First-principles data

RPBE//r2SCAN+rVV10 run on hydroxylated (101) surface of α-cristobalite SiO2 with 4.9 single silanol groups nm⁻², etch step (*CH2)2(*O)SiF + H(g) → (*CH2)(*O)SiHF + *CH2• (H• breaking the Si-C back bond, from the Si side; CH2 in place of two of the site's O neighbours), A = 1.63 nm² per surface cell (remark: r2SCAN+rVV10 missed its lab check on barriers; semilocal DFT tends to lower or remove radicals' barriers) finished: forward activation barrier starting from the adsorbed reactant = 0.66 eV